Simulation summary

With r²SCAN and HSE06, we obtain for Han purple (BaCuSi₂O₆) [No. 139] (remark: has imaginary modes) a high-frequency dielectric constant of 2.85, an ionic dielectric constant ε_ion of 6.03, a n of 1.69, a refractive index anisotropy (Δn) of 0.086, a reflectivity below the band gap of 0.066 and a high-frequency polarizability α_∞ of 12.7 Å³ per formula unit. Calculations on GaAlS3 [Cc] with r²SCAN yield an E_form of -1.03 eV atom⁻¹. Calculations on TiSnS₃ (titanium tin sulfide) [No. 62] with HSE06 + spin-orbit coupling yield a n_i(600 K) of 5.2e+16 cm^-3 and a n_i(900 K) of 1.4e+18 cm^-3. With r²SCAN+rVV10, we obtain for CdBeTe2 [I-42d] a vibrational free energy at 50 K of 33 meV per atom, a vibrational free energy at 100 K of 28 meV per atom, a vibrational free energy at 200 K of 5 meV per atom, a vibrational free energy at 298 K of -28 meV per atom, a vibrational free energy at 600 K of -172 meV per atom and a vibrational free energy at 1000 K of -420 meV per atom. Calculations on Cr3AlC2 [P63/mmc] with r²SCAN yield a pressure coefficient of the highest-frequency mode of 3.5 cm-1/GPa, a Grüneisen parameter of the highest-frequency mode of 0.81, a min. Grüneisen γ (modes ≥ 50 cm-1) of 0.58 and a K of 152 GPa. Calculations on ZnCoTi(PO₄)₃ [No. 161] with r²SCAN+U (remark: without LO-TO splitting) yield a highest-frequency Γ mode without LO–TO splitting of 1204 1/cm. Calculations on Cu2HgSiS4 [Pmn21] with r²SCAN yield a calculated electronic band gap E_g in the nonpolar reference state of 0.43 eV. With r²SCAN + spin-orbit coupling, we obtain for lithium nitride [No. 191] a 900 K conductivity-to-relaxation-time ratio (undoped) of 0.0013 ×10¹⁸ per Ω m s. Calculations on ScTaSi₂O₈ [No. 119] with r²SCAN yield an rms vibrational amplitude of oxygen in the c direction at 298 K of 0.063 Å and a u_rms of O perpendicular to c at 298 K of 0.075 Å. With r²SCAN, we obtain for A15 V3Ga [Pm-3n] a phonon cutoff frequency of 283 1/cm, a centroid of the phonon DOS of 199 1/cm, a Debye temperature from the mean phonon frequency of 382 K, a largest phonon band gap of 0 1/cm, a vibrational zero-point energy of 37.1 meV per atom and a specific isochoric heat capacity c_v at T = 298 K of 0.414 kJ/(kg K). When it is measured, the Debye temperature is 310 K (calorimetric, 0 K value, argon-quenched from 1250 °C). Calculations on boron [No. 58] with r²SCAN yield a wavenumber of the highest-lying longitudinal polar phonon of 1103 1/cm. With r²SCAN, we obtain for La2MgZrO6 [P21/c] (at 300 K) a 3rd-order/2nd-order force ratio in percent for thermal displacements with classical statistics of 14, a percentage share of four-phonon interactions in the scattering of heat-conducting phonons of 6 and a Wigner coherence term as a percentage of total κ_L of 12. Calculations on intermetallic Ni₃Pt [No. 139] with r²SCAN yield a pressure coefficient of the highest-frequency mode of 2.8 cm-1/GPa, a Grüneisen parameter of the highest-frequency mode of 2.38, a min. Grüneisen γ (modes ≥ 50 cm-1) of 2.1 and a K of 225 GPa. With r²SCAN, we obtain for Sr₄N₂HBr [No. 166] a mean on-site interatomic force constant (IFC) for Sr of 98 N/m, a mean on-site interatomic force constant (IFC) for N of 90 N/m, a mean on-site interatomic force constant (IFC) for H of 22 N/m and a mean on-site interatomic force constant (IFC) for Br of 49 N/m. With r²SCAN+U, we obtain for iron borate [No. 62] a Fe rms displacement from equilibrium along a, ⟨u_a²⟩^(1/2), at 298 K of 0.064 Å, a Fe rms displacement from equilibrium along b, ⟨u_b²⟩^(1/2), at 298 K of 0.063 Å, an rms vibrational amplitude of iron in the c direction at 298 K of 0.066 Å, a B rms displacement from equilibrium along a, ⟨u_a²⟩^(1/2), at 298 K of 0.072 Å, a B rms displacement from equilibrium along b, ⟨u_b²⟩^(1/2), at 298 K of 0.063 Å and an rms vibrational amplitude of boron in the c direction at 298 K of 0.063 Å. Calculations on MgMnTeO₆ [No. 163] (temp. 300 K) with r²SCAN+U yield a median free path ℓ of the phonons that carry heat of 52 nm, a median speed of heat-carrying phonons of 3.7 km s⁻¹ and a median relaxation time of heat-carrying phonons of 11 ps. Calculations on MgAgAs-type YAuPb with HSE06 + spin-orbit coupling yield a 300 K conductivity-to-relaxation-time ratio (undoped) of 9.2 ×10¹⁸ per Ω m s, a 600 K conductivity-to-relaxation-time ratio (undoped) of 13 ×10¹⁸ per Ω m s and a 900 K conductivity-to-relaxation-time ratio (undoped) of 18 ×10¹⁸ per Ω m s. With PBEsol + spin-orbit coupling, we obtain for intermetallic MgPdSn [No. 216] a phonon energy at 50% accumulation of the 77 K electrical resistivity of 10 meV. Calculations on SrMg2O3 [Immm] (at 600 K) with r²SCAN yield a κ_L ∥ a (within one 100 nm grain) of 4.6 W/mK, a single-grain lattice thermal conductivity κ_l (b axis, 100 nm grain) of 5.1 W/mK and a lattice thermal conductivity along the c axis within a single 100 nm grain of 3.3 W/mK. Calculations on holes in the valence band of Mo₂SeS₃ [No. 187] with r²SCAN + spin-orbit coupling (remark: The undoped crystal's own electrons and holes change the coefficient by 10 μV/K or more up to 10¹⁹ per cm³ at 900 K, and the second set's often at heavier doping and lower temperature too. Those values hang on the gap, and on giving electrons and holes the same relaxation time. r2SCAN usually makes a gap too narrow) yield a 900 K Seebeck coefficient when doped to 1e+18 carriers per cubic centimeter of 118 uV/K, a 900 K Seebeck coefficient when doped to 1e+19 carriers per cubic centimeter of 440 uV/K, a 900 K Seebeck coefficient when doped to 1e+20 carriers per cubic centimeter of 271 uV/K and a 900 K Seebeck coefficient when doped to 1e+21 carriers per cubic centimeter of 111 uV/K. Calculations on holes in the valence band of barium metaniobate [No. 55] with HSE06 + spin-orbit coupling yield a 300 K Seebeck coefficient when doped to 1e+18 carriers per cubic centimeter of 668 uV/K, a 300 K Seebeck coefficient when doped to 1e+19 carriers per cubic centimeter of 471 uV/K, a 300 K Seebeck coefficient when doped to 1e+20 carriers per cubic centimeter of 280 uV/K and a 300 K Seebeck coefficient when doped to 1e+21 carriers per cubic centimeter of 112 uV/K. With HSE06, we obtain for barium uranate [No. 57] a high-frequency dielectric constant of 4.01, a n of 2.00, a refractive index anisotropy (Δn) of 0.069, a reflectivity below the band gap of 0.111 and a high-frequency polarizability α_∞ of 11.6 Å³ per formula unit. Calculations on KYS₂ (potassium yttrium sulfide) [No. 166] (temp. 600 K) with r²SCAN+rVV10 yield a κ_L ∥ a (within one 100 nm grain) of 2.8 W/mK, a single-grain lattice thermal conductivity κ_l (b axis, 100 nm grain) of 2.8 W/mK and a lattice thermal conductivity along the c axis within a single 100 nm grain of 1.2 W/mK. With r²SCAN, we obtain for intermetallic HoCd₃ [No. 63] a ħω_p,a of 4.0 eV, a b-axis plasma energy of 4.7 eV and a plasma energy along the c axis of 5.5 eV. Calculations on Na₂PtSe₂ (sodium platinum selenide) [No. 36] (temp. 300 K) with r²SCAN yield a lattice thermal conductivity along the a axis of 4.3 W/mK, a LTC along the b-axis of 0.82 W/mK and a κ_L,c of 0.68 W/mK. Calculations on Ba₂Nb₂TeO₁₀ [No. 61] with r²SCAN yield a high-frequency dielectric constant of 3.82, an ionic dielectric constant ε_ion of 12.2, a n of 1.95, a refractive index anisotropy (Δn) of 0.132, a reflectivity below the band gap of 0.104 and a high-frequency polarizability α_∞ of 26.1 Å³ per formula unit. Calculations on Tl₂U₃MoO₁₂ (thallium uranium molybdenum oxide) [No. 12] with r²SCAN+U yield an E above hull of 98 meV per atom and a density ρ of 7.04 g/cm^3. Calculations on Cs2Sr2(CO3)3 [I213] with HSE06 yield a high-frequency dielectric constant of 2.57, a n of 1.60, a refractive index anisotropy (Δn) of 0.000, a reflectivity below the band gap of 0.054 and a high-frequency polarizability α_∞ of 20.9 Å³ per formula unit. With r²SCAN+U, we obtain for Co₂FeSnO₆ (cobalt iron tin oxide) [No. 146] a one-dimensional r.m.s. amplitude of vibration of cobalt atoms at 298 K of 0.060 Å, a one-dimensional r.m.s. amplitude of vibration of iron atoms at 298 K of 0.062 Å, a one-dimensional r.m.s. amplitude of vibration of tin atoms at 298 K of 0.055 Å and a one-dimensional r.m.s. amplitude of vibration of oxygen atoms at 298 K of 0.068 Å. Calculations on free carriers (electrons) in Cu₆TaNbS₈ (copper tantalum niobium sulfide) [No. 115] with HSE06 + spin-orbit coupling yield a peak relaxation-time-normalized power factor at 300 K with S at least 100 μV K⁻¹ in absolute value of 11 ×10¹⁰ W/(m K² s). Calculations on covellite copper monosulfide with r²SCAN (remark: has imaginary modes) yield a phonon cutoff frequency of 451 1/cm. With r²SCAN+U, we obtain for ScGeMoO₆ [No. 102] (temp. 300 K) a phonon frequency at 50% of cumulative κ_lat (grain size 100 nm) of 119 1/cm and a phonon frequency at 90% of cumulative κ_lat (grain size 100 nm) of 282 1/cm.